First-principles data

- orthorhombic antipolar Hf₀.₅Zr₀.₅O₂ (space group No. 61, Pbca) containing silicon on 3.12% and cerium on 3.12% of its cation sites, cell and ions relaxed to zero stress, single Hf₁₅Zr₁₅SiCeO₆₄ SQS cell: r2SCAN (remark: not checked against measurements) energy relative to the polar Pca21 phase 7.9 meV per formula unit
- slab model of the orthorhombic Pca21 ZrO₂ (101) surface (free-standing, 8 cation layers), 2 adsorbed H₂O per face in a 37 Å² cell, negative face given 1 H⁺ taken from the positive face, polar direction c: PBEsol on r2SCAN+rVV10 geometries (remark: not checked against measurements; the bare film is only metastable) energy change from the bare film (per cell, taking up H2O, negative if favorable) -7.363 eV
- intermediate of the gas-phase oxidative addition Ru(acac)2(CO) + HI → RuH(acac)2I(CO), singlet, with both the old and the new bonds; acac: acetylacetonate: r2SCAN-D4//ωB97X-D3(BJ) (remark: not checked against measurements) enthalpy at 298 K relative to the separated reactants -59.0 kJ/mol
- breakdown of SiCl₃CH₃ already adsorbed on Si/Ti-terminated Ti₅Si₃(0001) into CH₃* and SiCl₃*: harmonic transition-state theory on RPBE//rev-vdW-DF2 (remark: the program warned about an electronic state; only an estimate, as no saddle converged) log10 of the backward rate constant in s⁻¹ (300 °C, per site at unit coverages) -6.4, log10 of the reaction probability per collision from the gas (300 °C) -8.5
- bixbyite In2O3 [Ia-3], Zr on In's site next to interstitial O, charge 0, spin 1/2, on the In site with 6 O at a mean 2.19 Å, about C1 symmetry, nucleus: O with 1 Zr at 2.08 Å, 1 O at 2.09 Å and 2 In at 2.09 to 2.19 Å, 2.09 Å from the atom with the most spin: PBEsol on HSE06 geometries (remark: this charge is never the stable one) isotropic ¹⁷O hyperfine coupling a -53.6 MHz, axial ¹⁷O hyperfine coupling b (A∥ = a + 2b) -62.2 MHz, quadrupole coupling eQVzz/h of ¹⁷O -3.70 MHz, net spin on the atom (in its Voronoi cell) 0.394 electrons
- Si vacancy on Si/Ti-terminated C54 TiSi2(100), ideal bulk-terminated cut, axes labelled a < b < c: PBEsol (remark: the same calculation in r2SCAN missed its lab check on pure metals' adatoms; its lowest form is Si vacancy plus Si on Ti's site plus Ti on Si's site; a lower path may exist; may depend on the cell's size; may not be converged with the cell's size; this ideal face wouldn't be stable in equilibrium) migration barrier (along [0-11]) 1.27 eV, migration barrier counted from the lowest metastable state on its path (along [0-11]) 0.84 eV, saddle-point energy relative to the unreconstructed defect (along [0-11]) 0.94 eV
- gaseous CrO2(OH)(OiPr), name: hydroxo(isopropoxo)dioxochromium: ωB97M-V//ωB97X-D3(BJ) (remark: the ion is at best metastable) change in the cation's energy on relaxing from the neutral's geometry -0.73 eV
- galena (lead(II) sulfide), O interstitial (Oᵢ): HSE06 (remark: a lower state may be missing; spin-orbit coupling matters here, and is left out; this method missed its lab check) transition level above valence band (0/-2) 0.34 eV, transition level below conduction band (0/-2) 0.47 eV